First-principles data

hexagonal NaCaPt2P2 (#187) was studied in r²SCAN+rVV10, where its photon-energy span of the hyperbolic band equals 1.18 eV, its C* equals 2, its L* value equals 80, its red–green coordinate a* equals -2, its b* equals 1 and its smallest principal plasma frequency ħω_p equals 2.86 eV.
Within r2SCAN meta-GGA, Li11Cu7Sb2 (P-3m1) is found to have a photon-energy span of the hyperbolic band of 0.25 eV, a C* of 13, a L* value of 73, a red–green coordinate a* of -2, a b* of 13 and a smallest principal plasma frequency ħω_p of 1.37 eV.
C40 NbSi2 (P6222) was studied in r²SCAN+rVV10, where its photon-energy span of the hyperbolic band equals 0.00 eV, its C* equals 3, its L* value equals 77, its red–green coordinate a* equals -3, its b* equals -1 and its smallest principal plasma frequency ħω_p equals 3.10 eV.
Within r²SCAN+rVV10, orthorhombic LuPdZn (#62) is found to have a photon-energy span of the hyperbolic band of 0.00 eV, a C* of 7, a L* value of 81, a red–green coordinate a* of 1, a b* of 6 and a smallest principal plasma frequency ħω_p of 3.28 eV.
Within r2SCAN meta-GGA, orthorhombic PdSn2 (#64) is found to have a photon-energy span of the hyperbolic band of 0.00 eV, a C* of 2, a L* value of 85, a red–green coordinate a* of -2, a b* of 0.00 and a smallest principal plasma frequency ħω_p of 3.85 eV.
trigonal Hf2NH2 (#164) was studied in r²SCAN+rVV10, where its photon-energy span of the hyperbolic band equals 0.00 eV, its C* equals 10, its L* value equals 84, its red–green coordinate a* equals -2, its b* equals 10 and its smallest principal plasma frequency ħω_p equals 6.15 eV.
Cu3AlO2 (P-3m1) was studied in r2SCAN meta-GGA, where its photon-energy span of the hyperbolic band equals 0.91 eV, its C* equals 9, its L* value equals 76, its red–green coordinate a* equals -3, its b* equals 8 and its smallest principal plasma frequency ħω_p equals 0.97 eV.
Within r2SCAN meta-GGA, hexagonal YPtP (#187) is found to have a photon-energy span of the hyperbolic band of 0.00 eV, a C* of 7, a L* value of 70, a red–green coordinate a* of 4, a b* of 6 and a smallest principal plasma frequency ħω_p of 4.15 eV.
Within r2SCAN meta-GGA, CaMg4In5 (P4/m) is found to have a photon-energy span of the hyperbolic band of 0.00 eV, a C* of 1, a L* value of 90, a red–green coordinate a* of -1, a b* of 0.00 and a smallest principal plasma frequency ħω_p of 6.68 eV.
orthorhombic SrCuSn2 (#63) was studied in r2SCAN meta-GGA, where its photon-energy span of the hyperbolic band equals 0.00 eV, its C* equals 4, its L* value equals 76, its red–green coordinate a* equals -1, its b* equals 4 and its smallest principal plasma frequency ħω_p equals 2.44 eV.
Within r2SCAN meta-GGA, tetragonal Pd5HgIn4 (#123) is found to have a photon-energy span of the hyperbolic band of 0.00 eV, a C* of 11, a L* value of 72, a red–green coordinate a* of 11, a b* of 1 and a smallest principal plasma frequency ħω_p of 6.53 eV.
tetragonal SrPd2Si2 (#139) was studied in r2SCAN meta-GGA, where its photon-energy span of the hyperbolic band equals 0.00 eV, its C* equals 20, its L* value equals 80, its red–green coordinate a* equals 2, its b* equals 20 and its smallest principal plasma frequency ħω_p equals 5.30 eV.